Compound & Space group & Method & min. As–1NN distance [Å] & Longest center-to-vertex distance in the As coordination polyhedron [Å] \\
\hline
monoclinic Nb$_4$AsP$_3$ & C2, No. 5 & GGA-PBEsol & 2.560 & 2.571 \\
monoclinic Ga$_4$AlAsPSb$_3$ & Cm, No. 8 & GGA-PBE & 2.520 & 2.528 \\
monoclinic Y$_4$BiAsO$_4$ & C2/m, No. 12 & GGA-PBEsol & 3.356 & 3.810 \\
monoclinic In$_3$GaN$_3$As & Pm, No. 6 & r²SCAN & 2.389 & 2.509 \\